DFT results

* Er10ZrCoNi7Bi11 (space group P1): r²SCAN+rVV10 ρ 10.87 g cm⁻³, ΔE vs. competing phases 33 meV per atom, total density of states (TDOS) at EF 0.08 per eV per atom
* (100) cesium-I surface: r²SCAN+rVV10 surface energy per unit area 0.10 J/m^2
* CuInTe2 (space group Pmc21): r²SCAN+rVV10 formation energy per atom -0.32 eV/atom [lab value: CuInTe2 (I-42d): formation enthalpy -107.1 kJ/mol]
* Ni21B20 (space group C2/m), (001) surface, no spin: DFT-r2SCAN vacuum work function 4.15 eV
* Cs2ZnSnS4 (space group C2): r²SCAN+rVV10 formation energy per atom -1.09 eV/atom
* Re4MnIr5 (space group Pmma): DFT-r2SCAN bulk modulus B 344 GPa
* (001) ThCr2Si2-type LaIr2Si2 surface, slab: large: DFT-r2SCAN ΔE_H* (r2SCAN) -0.25 eV, E_ads of CO (r2SCAN) -2.05 eV, difference in adsorption energy (H minus CO) at the r2SCAN level 1.80 eV
* (01-11) zinc titanium nitride surface (space group P3m1): DFT-r2SCAN (remark: may be polar) surface energy per unit area 1.52 J/m^2
* rutile GeO2 (space group P42/mnm), (100) surface: band alignment in G0W0 (on r²SCAN's bands) G0W0 ionization potential 10.12 eV
* MnPt2Zn2Al2 (space group R-3m): DFT-r2SCAN average volume per atom 15.3 Å³/atom
* Pr6Pt4Sn3 (space group I4/mcm): DFT-r2SCAN formation energy per atom -1.03 eV/atom
* Ni4TiO6 (space group Fddd): r²SCAN+U average volume per atom 9.9 Å³/atom